Task: estimate the harmonic transition-state theory on optB88-vdW//rev-vdW-DF2 result for the elementary step cyclo[C(CHCH3)CHCHCHCHCH]* + O* -> cyclo[C(CHCH2)CHCHCHCHCH]* + OH* on the Mo(111) surface (remark: the same calculation in rev-vdW-DF2 missed its lab check on barriers).
Answer: log₁₀(k1/s⁻¹), forward step, per site with θ = 1 for each adsorbed reactant, T = 200 °C 6.0, log₁₀(k1/s⁻¹), forward step, per site with θ = 1 for each adsorbed reactant, T = 300 °C 7.3, log₁₀(k1/s⁻¹), forward step, per site with θ = 1 for each adsorbed reactant, T = 400 °C 8.2 and log10 of the reverse rate coefficient in s⁻¹ per surface site at 300 °C, for unit coverages of the reacting species 9.0

Q: What does r²SCAN with spin–orbit coupling + Boltzmann transport with a constant relaxation time give for As1 Ni1 Ta1 (Pnma) (r2SCAN-optimized geometry with lattice parameters b < a < c) (remark: the same calculation in r2SCAN missed its lab check on Hall coefficients for a constant mean free path; a component's sign depends on the scattering that is assumed)?
A: The 295 K ordinary Hall coeff. (low field, B along a, − for electrons, + for holes) is 6.86 ×10⁻¹⁰ m³/C, the normal Hall coefficient at 295 K (low field along b, negative for n-type conduction) is 47.0 ×10⁻¹⁰ m³/C, the low-field ordinary RH (295 K, H ∥ c) is -71.7 ×10⁻¹⁰ m³/C and the ordinary Hall effect (OHE) coefficient averaged over orientations at 295 K (weak field, negative for electrons) is -5.95 ×10⁻¹⁰ m³/C.

Q: What does transition-state theory on r²SCAN+rVV10 (no better than guessing on published processes) give for the initial uptake of MoOF4 with no inhibitor on bare Cu(111) as against amorphous SiO2 with 4.1 × 10¹⁴ OH/cm² (precursor pressure of 10 Pa) (remark: this method missed its lab check on sticking probabilities; first steps on ideal surfaces, not a film's selectivity; one patch of a glass that a learned potential made; the limits are for a further step that takes 1 s or no time; the slab has a lower form; this approach missed its lab check on selectivity; uptake on Cu(111) may be too low)?
A: The lower limit of the common logarithm of the Cu(111)-to-SiO2 uptake-rate ratio at 250 °C is -9.2, the lower limit of the common logarithm of the Cu(111)-to-SiO2 uptake-rate ratio at 400 °C is -10.3, the lower limit of the common logarithm of the Cu(111)-to-SiO2 uptake-rate ratio at 550 °C is -10.5, the upper estimate of log10 of the uptake rate on Cu(111) relative to SiO2 at 250 °C is 0.0, the upper estimate of log10 of the uptake rate on Cu(111) relative to SiO2 at 400 °C is 0.3 and the upper estimate of log10 of the uptake rate on Cu(111) relative to SiO2 at 550 °C is 0.6.

Q: What does ωB97M-V//ωB97X-D3(BJ) give for the gas-phase dissociation MoO2Cl(OiPr)⁺ → MoOCl(OiPr) + O⁺ (remark: not checked against measurements; the ion is at best metastable)?
A: The dissociation energy at 0 K is 9.61 eV.

Q: What does r²SCAN+rVV10 give for a free-standing (001) film of 6 cation layers cut from brookite (Pbca) TiO2 (indexed on a 9.2 × 5.4 × 5.1 Å cell, with 2 × (O added as a peroxide) on each face per 50 Å² cell) (remark: not checked against measurements; the k-mesh can miss a band edge)?
A: The bulk-referenced EA on the higher-vacuum-level side of the slab is 5.02 eV and the bulk-referenced electron affinity (lower-vacuum-level side) is 4.94 eV.

Task: estimate the r²SCAN+rVV10 result for a substrate-free ZrO2 film with a thickness of 12 cation layers, cut parallel to the (011) plane of the polar Pca21 crystal (polar c axis, OH⁻ groups added to the positive face and H⁺ ions to the negative face, 1 of each per 38 Å² surface cell) (remark: not checked against measurements).
Answer: cation layer 1 effective coordination number (layers numbered from the +P face) 5.6, cation layer 2 effective coordination number (layers numbered from the +P face) 6.5, cation layer 3 effective coordination number (layers numbered from the +P face) 6.8, cation layer 4 effective coordination number (layers numbered from the +P face) 6.7, cation layer 5 effective coordination number (layers numbered from the +P face) 6.7 and cation layer 6 effective coordination number (layers numbered from the +P face) 6.7

Q: What does r²SCAN+rVV10 give for the reaction MoOCl4 → MoOCl3* + Cl* at a full inhibitor layer of (dimethylamino)trimethylsilane (bound by SiMe3(NMe2) → SiC5H14N* + ½ H2; 2.0 per nm²), less one molecule per cell, on clean W(110) (in-plane cell area 1.48 nm²)?
A: The reacting Mo–Cl bond distance at the saddle point is 2.95 Å and the reacting Cl–W bond distance at the saddle point is 2.48 Å.

Q: What does PBEsol ΔSCF on r²SCAN+rVV10 geometries give for a C atom (bonded to 3 H and N; one of 6 alike) of intact adsorbed HfCp(NMe2)3 on clean Cu(111) (0.67 nm⁻² coverage) (remark: its lab check passed, but had no case like this)?
A: The C 1s binding energy (referenced to the Fermi level, calibrated to one measured line) is 285.51 eV.

Q: What does harmonic transition-state theory on optB88-vdW//rev-vdW-DF2 give for Al(CH3)F2(a) → Al(CH3)F(a) + F(a) on the Al-terminated (110) face of Al3Ta (remark: the same calculation in rev-vdW-DF2 missed its lab check on barriers)?
A: The log₁₀ of the forward rate constant kf (s⁻¹) at 200 °C is 5.4, the log₁₀ of the forward rate constant kf (s⁻¹) at 300 °C is 6.9, the log₁₀ of the forward rate constant kf (s⁻¹) at 400 °C is 7.9, the log10 of the reverse rate coefficient in s⁻¹ per surface site at 300 °C, for unit coverages of the reacting species is 13.1 and the log10 of the reaction probability per gas-surface collision at 300 °C is 0.0.

Task: estimate the HSE06 ΔSCF on r²SCAN+rVV10 geometries result for a surface Si atom (bonded to 3 N, and to O of the adsorbate; 1.4 Å below the adsorbate-free surface's top heavy atom) beside reacted butanal (turned into C4H10NO (with NH2 from the slab, on Si)) on NH2- and NH-covered beta-phase Si3N4(0001) (6.0 and 6.0 per nm², respectively) (0.67 nm⁻² coverage) (remark: its lab check passed, but had no case like this; other products may be lower).
Answer: Si 2p3/2 core-level binding energy (CLBE, from the surface's pre-adsorption vacuum level, aligned to one measured peak) 105.08 eV and binding energy offset of the silicon 2p3/2 photoemission peak from the substrate's own peak 0.40 eV

Q: What does r²SCAN give for polar orthorhombic (Pca2_1) HfO2, Sn on 6.25% of cation sites, uncompensated O vacancies on 3.12% of O sites (fully relaxed at zero stress, one Hf30Sn2O62 special quasirandom structure, uniform switching path that exchanges the polar and spacer layers) (remark: not checked against measurements)?
A: The energy of the switched state relative to the initial state, with the dopant sites unchanged is 41.2 meV per formula unit and the switched charge density along c divided by two (Ps) is 46.3 μC/cm².

Task: estimate the HSE06 on r²SCAN geometries result for an O atom (bonded to 1 In, 1 Ga and 1 Zn; 3.67 Å from the defect) at an O vacancy holding one H (charge -1; as H on metal; the missing O was bonded to 1 In, 1 Ga and 1 Zn; nearest metals In at 1.7 Å, Ga at 1.8 Å, Zn at 2.1 Å, Zn at 2.8 Å and Ga at 3.1 Å) in a-InGaZnO4 (cooling rate 3 K/ps) (remark: such values missed their lab check; a learned potential made the glass; metals trap two of the electrons, and in HSE06 such forms are almost never as stable as charge +1).
Answer: ¹⁷O QCC (C_Q) 4.53 MHz